Computed values

a regular Si-Si bond with added H and OH near the interface of nitrided SiO2 on Si(001), 1.2 Å into the Si from interface 1 / HISS (remark: one site in one model; a metastable level in HSE06; a lower structure may be missing; includes a wider rearrangement of the stack; the same calculation in HSE06 missed its lab check) / thermodynamic transition level ε(+2/+1) relative to the Si valence band maximum 1.32 eV